RhAl intermetallic (Pm-3m), Ge impurity, element-rich limits at μ_i = μ_i(pure element) or where a vacancy formation energy reaches zero, other compounds neglected by PBEsol on r²SCAN geometries (remark: the same calculation in r2SCAN missed its lab check; this route is in doubt) -> activation energy for Rh-vacancy-mediated diffusion at equilibrium under Rh-rich conditions, referenced to the most stable site 9.28 eV, activation energy for Al-vacancy-mediated diffusion at equilibrium under Rh-rich conditions, referenced to the most stable site 1.91 eV, activation energy for Rh-vacancy-mediated diffusion at equilibrium under Al-rich conditions, referenced to the most stable site 3.47 eV, activation energy for Al-vacancy-mediated diffusion at equilibrium under Al-rich conditions, referenced to the most stable site 3.84 eV